Simulation summary

We ran r2SCAN+U on V3NiO8 (space group P1) and found that its effective mass m_n* for electrons 3° away from the a axis is 2.5 m_e, its conduction-band effective mass 14° off the ac-plane normal is 5.7 m_e and its m_e* (13° from [001]) is 14 m_e.

When Mo2PuLi2O10 (space group P-1) is calculated with DFT-r2SCAN, the electron effective mass at 2° from the b axis is 10 m_e and the m_e* (21° from [001]) is 35 m_e.

We ran r2SCAN+U+rVV10 on Mn2Rb3Br5Cl2 (space group I4/mmm) and found that its effective mass of conduction electrons within the a–b plane is 0.33 m_e and its effective electron mass in the c direction is 1.4 m_e.

We ran DFT-r2SCAN on perovskite GaNdO3 and found that its electron effective mass along the a axis is 0.40 m_e, its conduction-band effective mass along b is 0.52 m_e and its effective electron mass in the c direction is 0.56 m_e.

We ran DFT-r2SCAN on Sr2ThF8 (space group I4/mmm) and found that its effective mass of conduction electrons within the a–b plane is 12 m_e and its effective electron mass in the c direction is 25 m_e.

We ran r2SCAN+rVV10 on LuAuS2 (space group P63/mmc) and found that its effective mass of conduction electrons within the a–b plane is 0.77 m_e and its effective electron mass in the c direction is 0.33 m_e.

When USr3NaO6 (space group R-3c) is calculated with r2SCAN+U, the effective mass of conduction electrons within the a–b plane is 5.3 m_e and the effective electron mass in the c direction is 2.6 m_e.

We ran r2SCAN+rVV10 on K2PbPuS4 (space group P2/m) and found that its conduction-band effective mass along b is 3.3 m_e and its effective electron mass in the c direction is 14 m_e.

When PdMnO6 (space group P1) is calculated with r2SCAN+rVV10, the m_e* (11° from [001]) is 4.4 m_e and the electron effective mass along the a axis is 8.1 m_e.

When RbAuSeS2 (space group C2/c) is calculated with r2SCAN+rVV10, the electron effective mass at 3° from [101] is 0.39 m_e, the conduction-band effective mass along b is 0.69 m_e and the electron effective mass at 10° from [10−1] is 1.2 m_e.

We ran r2SCAN+U on Mn2FeMoO6 (space group P1) and found that its electron mass in a direction 16° away from the perpendicular to the b–c plane is 1.0 m_e, its electron effective mass at 35° from the b axis is 3.1 m_e and its m_e* (37° from [001]) is 7.2 m_e.

We ran r2SCAN+U on MnCr2TiO6 (space group R3) and found that its effective mass of conduction electrons within the a–b plane is 6.8 m_e and its effective electron mass in the c direction is 4.2 m_e.

We ran r2SCAN+rVV10 on VBeCsTe3 (space group P21/m) and found that its electron effective mass at 9° from [101] is 3.0 m_e, its conduction-band effective mass along b is 3.1 m_e and its electron effective mass at 11° from [10−1] is 6.6 m_e.

We ran r2SCAN+rVV10 on ThCuTlTe3 (space group Cmcm) and found that its electron effective mass along the a axis is 0.38 m_e, its conduction-band effective mass along b is 1.8 m_e and its effective electron mass in the c direction is 7.6 m_e.

We ran r2SCAN+U on Pb4MnSb3O13 (space group Cm) and found that its electron effective mass at 2° from [10−1] is 0.30 m_e, its electron effective mass along a direction 22° from the reciprocal axis c* is 0.32 m_e and its conduction-band effective mass along b is 0.34 m_e.

We ran r2SCAN+rVV10 on Ca3Sb2 (space group P-3m1) and found that its effective mass of conduction electrons within the a–b plane is 0.75 m_e and its effective electron mass in the c direction is 0.53 m_e.

We ran r2SCAN+rVV10 on NbCs3Br7 (space group Cm) and found that its conduction-band effective mass along b is 4.3 m_e and its electron effective mass along the a axis is 4.7 m_e.

When CrNa2CsS4 (space group I-42m) is calculated with r2SCAN+rVV10, the effective mass of conduction electrons within the a–b plane is 1.8 m_e and the effective electron mass in the c direction is 2.4 m_e.

When KSbBr2F4 (space group P42/m) is calculated with DFT-r2SCAN, the effective mass of conduction electrons within the a–b plane is 0.78 m_e and the effective electron mass in the c direction is 3.8 m_e.

We ran r2SCAN+rVV10 on C7H13N5 (space group P-1) and found that its effective mass m_n* for electrons 7° away from the a axis is 4.1 m_e, its electron effective mass at 17° from [111] is 14 m_e and its electron effective mass at 15° from [01−1] is 26 m_e.

We ran r2SCAN+rVV10 on Sr2ZnAsP (space group P21/m) and found that its conduction-band effective mass along b is 0.55 m_e, its electron mass in a direction 4° away from the perpendicular to the b–c plane is 0.57 m_e and its m_e* (4° from [001]) is 1.1 m_e.

When BaF3 (space group Pmmn) is calculated with DFT-r2SCAN, the conduction-band effective mass along b is 4.5 m_e.

We ran DFT-r2SCAN on TiTl2Br2F4 (space group I4/mmm) and found that its effective mass of conduction electrons within the a–b plane is 12 m_e and its effective electron mass in the c direction is 8.1 m_e.

We ran r2SCAN+rVV10 on C3H10Br3HgN (space group P21/c) and found that its conduction-band effective mass along b is 0.44 m_e, its electron effective mass at 16° from [101] is 0.85 m_e and its electron effective mass at 12° from [10−1] is 1.9 m_e.